[r2SCAN+rVV10] freestanding (010)-oriented antipolar Pbca Hf₀.₅Zr₀.₅O₂ thin film with a thickness of 8 cation layers, hkl relative to a 10.0 Å × 5.2 Å × 5.1 Å cell, alternating Hf and Zr cation planes, unpassivated (remark: not checked against measurements): cation interlayer distance d_7,8, counted from the higher-vacuum-level face = 2.553 Å